DFT results

| compound | symmetry | case | method | minimum P-O bond distance at the defect site [Å] |
|---|---|---|---|---|
| alpha-quartz SiO2 | P3221 | Mg on Si's site next to P on Si's site, charge -1, C1 symmetry | RPBE at r²SCAN's lattice | 1.485 |